Calculated properties

According to r²SCAN, Ta2Ru3 (I4/mmm) has a calculated bandgap energy of 0.00 eV. At the r²SCAN level, EuInN (Cmcm) shows a net spin moment of 2.32 μ_B/atom.